Simulation summary

Q: What does PBEsol+DMFT give for MnPt3Co2 (Pm) (on the lattice of MnFe3Co2)?
A: The long-time d-shell moment in the paramagnet (maximum over sites) is 1.116 μB, the maximum equal-time d-shell moment is 2.292 μB and the m*/m_band is 1.726.

Task: estimate the PBEsol+DMFT result for Pt5Ni3 (I-4m2).
Answer: long-time d-shell moment in the paramagnet (maximum over sites) 0.375 μB, maximum equal-time d-shell moment 1.069 μB and m*/m_band 1.694

Task: estimate the PBEsol+DMFT result for Sr4Hf3RuO12 (P4/mmm).
Answer: long-time d-shell moment in the paramagnet (maximum over sites) 1.487 μB, maximum equal-time d-shell moment 1.954 μB and m*/m_band 3.824

Q: What does PBEsol+DMFT give for Co2Al3 (P-3m1) (+1% biaxial strain in the (11-20) plane)?
A: The long-time d-shell moment in the paramagnet (maximum over sites) is 0.175 μB, the maximum equal-time d-shell moment is 1.339 μB and the m*/m_band is 1.344.